Within HISS, H interstitial in amorphous InGaZnO₄ (cooling rate 3 K/ps) (sample #4, 168 atoms) (remark: a learned potential made the glass; not checked against measurements) is found to have a transition level below conduction band (+1/-1, between each charge's most stable site, counting only the hydride at -1) of -0.54 eV and a transition level below conduction band (+1/-1, between each charge's most stable site) of -0.44 eV.